First-principles data

a C dangling bond (backed by three C, a C on a Si site of the top layer) with added NH2 near the interface of SiO2 on the polar faces of 4H-SiC (model 4), 1.1 Å into the 4H-SiC from interface 1, the Si face, (0001), of 4H-SiC against SiO2 by HSE06 (remark: one site in one model; the defect moves or rebonds away from this site; its depth differs with its charge; this method missed its lab check) => Fermi contact term of the C-13 hyperfine interaction on the highest-spin-density atom, charge state +1 87.8 MHz
product complex of the vapor-phase ligand redistribution InH2Cl + AlH3 → InH3 + AlH2Cl, spin singlet by PBE0-D3(BJ)//ωB97X-D3(BJ) (remark: not checked against measurements) => H − H(separated reactants) at 298 K -152.2 kJ mol⁻¹
SiHCl3 on C-type (bixbyite) Y2O3(111) after fluorination to 3.1 bridging F per square nanometre, non-dissociative adsorption, θ = 0.52 nm⁻² by r2SCAN+rVV10 (remark: at best metastable, as a reacted form is lower in r2SCAN+rVV10) => net atoms-in-molecules (Bader) charge on the adsorbate -0.03 e, adsorption-induced vacuum level shift 0.45 eV
aqueous cleavage of the Si-C bond of SiF3-C6H5 (a cluster model of a low-k film, as made or after a plasma) by water, neat H₂O, associative path, 3 added explicit H₂O by LC-ωPBE-D3(BJ)/SMD//B3LYP-D4 (remark: this method missed its lab check) => Gibbs free energy barrier at 25 °C (largest rise from the reactants or any preceding minimum) 119.9 kJ mol⁻¹, log10 of the per-bond transition state theory rate in s⁻¹ at 25 °C in pure H2O -8.2